{"compound": "VMo", "space_group": "Pm-3m, No. 221", "system": "(110) slab, film 6.4 angstroms in thickness", "method": "HSE06 hybrid DFT", "remark": "doubtful: it includes the strain energy of another functional's geometry", "surface energy [J m⁻²]": 3.18}
{"compound": "BaTiRhP2", "space_group": "I-4m2, No. 119", "system": "(100) slab, film 7.9 angstroms in thickness", "method": "DFT (PBEsol)", "surface energy [J m⁻²]": 1.43}
{"compound": "NaO", "space_group": "P63/mmc", "system": "(11-20) surface, 5.5 Å film", "method": "r2SCAN meta-GGA", "surface energy [J m⁻²]": 0.85}
{"compound": "In3Ga2PAs4", "space_group": "Cm, No. 8", "system": "(010) slab, film 6.2 angstroms in thickness", "method": "optPBE-vdW", "remark": "doubtful: it includes the strain energy of another functional's geometry", "surface energy [J m⁻²]": 0.64}
{"compound": "Fe2Co", "space_group": "P-3m1", "system": "(10-10) surface, 13.7 Å film", "method": "r2SCAN meta-GGA", "surface energy [J m⁻²]": 2.90}
{"compound": "TiPtGe2", "space_group": "Pmc2_1, No. 26", "system": "(110) slab, film 8.9 angstroms in thickness", "method": "r2SCAN+rVV10", "remark": "doubtful: it includes the strain energy of another functional's geometry", "surface energy [J m⁻²]": 1.27}
{"compound": "ruthenium monoboride", "space_group": "I4_1md, No. 109", "system": "(100) slab, film 8.5 angstroms in thickness", "method": "rMS-RPBEl", "remark": "doubtful: it includes the strain energy of another functional's geometry", "surface energy [J m⁻²]": 3.24}
{"compound": "Ba5RhAu2", "space_group": "Pbam", "system": "(010) surface, 13.4 Å film", "method": "r2SCAN meta-GGA", "remark": "doubtful: the cells may differ in a second way, such as a distortion that only some of them made, so their differences needn't come from the stated change", "surface energy [J m⁻²]": 0.25}
{"compound": "francium astatide", "space_group": "Pm-3m, No. 221", "system": "(110) slab, film 6.6 angstroms in thickness", "method": "DFT (PBEsol)", "surface energy [J m⁻²]": 0.12}
{"compound": "LiTaIrAl", "space_group": "F-43m, No. 216", "system": "(110) slab, film 15.1 angstroms in thickness", "method": "PET-MAD-S 1.6 (machine-learned potential)", "surface energy [J m⁻²]": 1.94}
{"compound": "NiAu2Sb6", "space_group": "P-31m", "system": "(11-20) surface, 10.2 Å film", "method": "optB88-vdW", "remark": "doubtful: it includes the strain energy of another functional's geometry", "surface energy [J m⁻²]": 0.69}
{"compound": "Pr2BiO2", "space_group": "I4/mmm, No. 139", "system": "(101) slab, film 7.6 angstroms in thickness", "method": "MACE-MPA-0 (machine-learned potential)", "surface energy [J m⁻²]": 0.63}